DFT results

trigonal ThBeAlC2 (P3m1) by vdW-DF-cx => average volume per atom 12.5 Å³ per atom
tetragonal Na2ZnSiS4 (I-42m) by PET-OMAD, Reuss's bound at 300 K (on a structure that the potential relaxed and DFT didn't) => Reuss bulk modulus at room temperature from a machine-learning interatomic potential 30 GPa
(H3O)LiSO4 (R3) by DFT (PBEsol) => largest e33 over all crystal orientations 0.19 C/m2, highest longitudinal piezoelectric charge constant 6.9 pC/N, piezoelectric voltage coefficient g33 along the direction of its maximum 201.9 mV m/N, maximum shear-mode piezoelectric charge coefficient 18.6 pC/N, dh 5.6 pC/N, largest squared coupling factor of the longitudinal thickness mode 4.0 %
rhombohedral Ca2PI (R-3m) by DFT (r2SCAN) => heat of formation -1.64 eV atom⁻¹
α-CrO(OH) (R3m) by PBEsol+U => strongest IR peak position 1219 cm^-1, maximum IR mode intensity 6933 km/mol per formula unit, total integrated infrared absorption intensity per unit volume 331.90 km/mol per Å³, fraction of the total IR intensity in the strongest line 61 %, highest Γ-point phonon frequency without LO–TO splitting 1247 cm^-1
tetragonal NiPd2Be3 (P4/mmm) by DFT (PBEsol) => theoretical density 8.11 g cm⁻³, electronic density of states at the Fermi level N(EF) 0.29 per eV per atom
Li12Zn3Al3Sn2 (R3m) by DFT (r2SCAN) => width of the transparency window above the lowest plasmon 0.00 eV, spectral bandwidth of optical hyperbolicity 0.00 eV, chroma C* 36, CIELAB L* 56, a* 25, yellowness (b*) -25
hexagonal BaMo2As2 (P-6m2) by r²SCAN+rVV10, from the Fermi surface => ⟨ωp⟩ 1.54 eV
Ba2ScSbO6 (Fm-3m) by r²SCAN+rVV10 => magnetic moment 0.00 Bohr magnetons per atom
orthorhombic CaCdTl4 (Cmmm) by DFT (PBEsol) => average volume per atom 26.7 Å³ per atom
NiRhIr (Imm2) by DFT (PBEsol) => magnetic moment 0.00 Bohr magnetons per atom
cubic PdAsSe (P213) by r²SCAN, for the best-conducting or the mean polarisation => Epl of the lowest plasmon mode (best-conducting or average polarization) 19.88 eV
Na2HfSe3 (R-3) by hybrid DFT (HSE06) => calculated energy band gap 2.40 eV
ScVPt (F-43m) by DFT (PBE) => average volume per atom 20.3 Å³ per atom
hexagonal YZnSb (P63/mmc) by r²SCAN, from the optical spectrum => intraband plasma frequency 3.06 eV
tetragonal SiS4 (I-42d) by r²SCAN+rVV10 => average volume per atom 23.9 Å³ per atom